First-principles data

* Bi2PtAuO7 (space group Imma, No. 74), (101) facet: r2SCAN meta-GGA surface energy 0.67 J/m2
* LiBe2BS4 (space group I-4, No. 82): r2SCAN meta-GGA net moment 0.00 μB/atom
* BeB2O4 (space group I-4), temperature: 300: Boltzmann equation in PET-MAD, on a structure that the potential relaxed and DFT didn't share of the lattice thermal conductivity that is tunnelling between modes at 300 K by the Boltzmann equation in a learned potential 0.08 %, share of the heat-carrying phonons' scattering that is by four-phonon collisions at 300 K by the Boltzmann equation in a learned potential 1.6 %, free path beyond which half of the heat is carried at 300 K by the Boltzmann equation in a learned potential 128.5 nm, lattice thermal conductivity along a at 300 K by the Boltzmann equation in a learned potential 133.62 W/(m K), lattice thermal conductivity along b at 300 K by the Boltzmann equation in a learned potential 133.62 W/(m K), lattice thermal conductivity along c at 300 K by the Boltzmann equation in a learned potential 160.47 W/(m K)
* La3RhAu5In3 (space group P3m1, No. 156): r2SCAN meta-GGA ratio of the second-greatest to the greatest of the three principal plasma energies 1, share of sunlight that a flat surface absorbs 36 %, transmittance of daylight through a film 10 nm thick 44 %, plasmonic quality −ε1/ε2 at 633 nm 0.76, reflectance at 633 nm 63 %, contrast of the reflectance between polarisations at 633 nm 15 points
* chalcopyrite LiInTe2 (space group I-42d, No. 122): HSE06 hybrid DFT volume 33.1 Å³/atom
* SO2Cl2 (space group Fdd2, No. 43): HSE06+D3 calculated band gap 5.76 eV
* RbErMgBr6 (space group P312, No. 149): HSE06, on the structure from r2SCAN+rVV10 electronic permittivity in HSE06 2.81
* MnPd9 (space group P4/m, No. 83): r2SCAN meta-GGA density 11.25 g/cm³, energy above competing phases 7 meV/atom, cohesive energy 4.17 eV/atom, states at Fermi level 0.99 per eV per atom
* BaMo2O7 (space group Pa-3, No. 205), (110) facet: r2SCAN meta-GGA surface energy 0.28 J/m2
* Heusler Co2TaSn: r2SCAN meta-GGA volume 14.5 Å³/atom
* SrMn(CO3)2 (space group R32, No. 155): r2SCAN+U, with HSE06's ε∞ highest vibration at Γ, with the longitudinal shift 1563 cm⁻¹
* Zn2Sn2Sb3As (space group C2, No. 5): r2SCAN+rVV10 density 5.70 g/cm³, energy above competing phases 11 meV/atom, cohesive energy 2.83 eV/atom
* Cs2NaCoPd3Te6 (space group R-3m, No. 166), (0001) facet, treated as non-magnetic: r2SCAN meta-GGA ionization energy 2.75 eV
* Rh3InBi2 (space group P63/mcm), (0001) surface: r2SCAN+rVV10 surface energy 0.94 J/m2
* Mg2Ti2KrF14 (space group P-1, No. 2): r2SCAN meta-GGA density 2.88 g/cm³, energy above competing phases 24 meV/atom, cohesive energy 4.46 eV/atom
* Li2Ag4Te3 (space group P-3m1, No. 164): r2SCAN+D4 energy of formation -0.42 eV/atom